Formula & Space group & Method & Result \\
\hline
tetragonal AlTa2O6 & #136 & r2SCAN & density 8.36 g/cm^3; formation energy with respect to competing phases 34 meV/atom; cohesive energy 7.13 eV per atom \\
monoclinic magnesium metaborate & #15 & LDA & density 3.44 g/cm^3; formation energy with respect to competing phases 14 meV/atom \\